Simulation summary

At the DFT-PBE level, monoclinic CrPAs (C2/m) (remark: doubtful: it includes the strain energy of another functional's geometry) shows a formation energy per atom of -0.3 eV atom⁻¹.

At the DFT-PBEsol level, rhombohedral ordered Sc0.5In0.5N(11-20) surface (R-3m) (4.9 Å thick film) shows a specific surface energy of 2.4 J/m^2.

At the DFT-PBEsol level, rock-salt HfN(001) surface (Fm-3m) (9.1 Å thick film) shows a DOS within ~0.2 eV of EF of 0.457 states/eV per atom.

According to PBE+D3(BJ), an atomically thin sheet of monoclinic In3Ga3Se4Te2 (Cm) (1-layer) has a mean NN distance of 2.569 Å, a vertical height h between the lowest and highest atoms of 5.401 Å, a lattice parameter along the a axis of 4.007 Å and a b of 20.71 Å.

According to r2SCAN+rVV10, a sheet of MoO3-II (P21/m) (1 layer) has a mean NN distance of 1.754 Å, a vertical height h between the lowest and highest atoms of 6.264 Å, a lattice parameter along the a axis of 3.662 Å and a b of 3.877 Å.

At the DFT (r2SCAN) level, rhombohedral NaLuS2(11-20) surface (R-3m) (7.7 Å thick film) shows an ionization potential (IP) of 5.3 eV.

According to DFT-PBE, orthorhombic CrCoCu(110) surface (Imm2) (10.1 Å thick film) (remark: doubtful) has a DOS within ~0.2 eV of EF of 1.062 states/eV per atom.

According to DFT (LDA), an atomically thin sheet of monoclinic Pt3S2Se4 (C2/m) (1-layer) has a conduction band minimum below the vacuum level of 4.6 eV.

According to DFT-PBEsol, orthorhombic Ru5Pt (Pmmn) has a compression modulus of 339 GPa.

According to DFT (r2SCAN), hexagonal NiS(11-20) surface (5.1 Å thick film) has a WF of 5.2 eV.

At the AM05 level, the (11-20) surface of Ga3AlN4 (P3m1) (6.3 Å film) (remark: doubtful: it includes the strain energy of another functional's geometry) shows a specific surface energy of 2.0 J/m^2.

At the PBE+D3(BJ) level, HfZrN2Cl2 (R3m) shows a lattice parameter along the a axis of 3.582 Å and a lattice parameter c of 27.55 Å.

According to DFT-PBEsol, rhombohedral Si2CGe(11-20) surface (R3m) (8.4 Å thick film) has a mean NN distance of 2.014 Å, a height difference between the highest and lowest nuclei in the film of 8.304 Å and a minimum atomic pair distance r_min of 1.827 Å.

At the DFT-PBE level, rhombohedral In3Al2PAs4 (R3m) shows a formation energy per atom of -0.3 eV atom⁻¹.

At the DFT (r2SCAN) level, the neutral Si vacancy (next to 3 Ge, 2 Si and 5 W) in orthorhombic W3GeSi5 (Fmm2) (vs. pure elements, 27 atoms/cell) shows a ΔEf of 2.1 eV.

According to DFT-PBE, the (010) surface of Si3Ge (Imm2) (19.3 Å film, hydrogen-capped) has a conduction band minimum below the vacuum level of 4.0 eV.

At the DFT-PBEsol level, orthorhombic TiNb2MoSi8 (C222) shows a DOS within ~0.4 eV of EF of 0.377 states/eV per atom, an arithmetic mean of the Voigt and Reuss shear moduli of 125.3 GPa, a Young's modulus E in the Hill approximation of 305.3 GPa and a Poisson's ratio (Voigt–Reuss–Hill average) of 0.218.

According to DFT-PBE, tetragonal perovskite SrSnO3 has a formation energy per atom of -2.2 eV atom⁻¹.

At the DFT-PBE level, hexagonal diamond Sn(0001) surface (P63/mmc) (7.7 Å thick hydrogen-passivated film) shows an ionization potential (IP) of 4.7 eV.

According to DFT-PBE, the (0001) surface of Fe3Co2 (R-3m) (4.1 Å film) has a mean NN distance of 2.302 Å, a height difference between the highest and lowest nuclei in the film of 2.877 Å and a minimum atomic pair distance r_min of 2.262 Å.

At the DFT (LDA) level, GeSi7 (R3m) shows a calculated width of the largest electronic gap close to EF of 0.519 eV and a calculated energy gap between occupied and unoccupied states of 0.519 eV.

According to DFT (r2SCAN), a (101)-oriented film of Ta2Si (~10 Å thick) has a DOS within ~0.2 eV of EF of 0.739 states/eV per atom.

At the DFT (r2SCAN) level, NaHgAs (P4/nmm) shows a lattice parameter along the a axis of 4.466 Å, a lattice parameter c of 7.205 Å, a ρ of 6.898 g/cm3, a mean NN distance of 2.888 Å and a mean interatomic distance between mercury and its 4 nearest neighbouring atoms of 2.831 Å.

At the PET-OMAD-S+D3(BJ) (machine-learned potential) level, the neutral S vacancy in trigonal ordered GaTe0.75S0.25 (P3m1) (vs. pure elements, 32 atoms/cell) shows a ΔEf of 3.2 eV.